Crystal & Case & Theory & Entropy change of the reaction at 298 K and 1 bar [J/(mol K)] & ZPE contribution to the enthalpy of reaction [kJ mol⁻¹] \\
\hline
protolytic ligand substitution of ReF₆(g) with (CH₃)₂NNH₂(g) that produces Re(CH₃N(CH₃)NH)F₅(g) and releases HF(g) & - & ωB97X-D3(BJ) & -39.6 & -0.2 \\
bimolecular gas-phase exchange Co(CH₂CHCH₂)(CO)₃ + SiH(CH₃)₃ → CoH(CO)₃ + Si(CH₂CHCH₂)(CH₃)₃ & - & ωB97X-D3(BJ) & 37.5 & -7.5 \\
gas-phase ligand exchange Pt(acac)2 + AlI3 → Pt(acac)I + Al(acac)I2 & acac: acetylacetonate & ωB97X-D3(BJ) & 43.5 & -5.6 \\
Sc(N(CH₃)₂)3 + O → Sc(CH₃NCH₂)(N(CH₃)₂)2 + OH (gas-phase abstraction) & - & ωB97X-D3(BJ) & 36.7 & -12.0 \\
gas-phase ligand transfer Hf(N(CH₃)₂)4 + SiH(CH₃)₃ -> HfH(N(CH₃)₂)3 + Si(CH₃)₃(N(CH₃)₂) & - & ωB97X-D3(BJ) & 1.6 & 0.4 \\
reaction of MoO₂I₂ with H₂O₂ to form MoO₂(OOH)I and HI in the gas phase & - & ωB97X-D3(BJ) & -11.9 & -11.1 \\
the gas-phase protolysis Nb(NH2)2Cl3 + NH3 → Nb(NH2)3Cl2 + HCl & - & ωB97X-D3(BJ) & 5.3 & -9.4 \\
the gas-phase silylation Co(tmeda)Cl2 + SiH2Cl2 → Co(SiHCl2)(tmeda)Cl + HCl & tmeda: tetramethylethylenediamine & ωB97X-D3(BJ) & -23.3 & -5.8 \\